DFT results

| Formula | Case | Method | Remark | Result |
|---|---|---|---|---|
| gaseous Hf(NEtMe)2⁻ | doublet, anion of: bis(ethylmethylamido)hafnium | ωB97X-D3(BJ) | more diffuse functions might bind the anion more | Hirshfeld charge on Hf -0.16 e; Hirshfeld charge on each ethylmethylamido ligand -0.42 e; Hirshfeld spin population ρ_spin(Hf) 0.95; Hirshfeld spin population on each ethylmethylamido ligand 0.02 |
| NH₂ dissociation to NH + H on Rh(111) with 6.0 preadsorbed NH per nm² | 1.01 nm² surface supercell | RPBE//rev-vdW-DF2 | - | activation energy from the adsorbed reactant 1.38 eV; reverse barrier referenced to the products adsorbed separately 1.25 eV; TS energy shift, covered minus clean surface, gas-referenced 0.87 eV |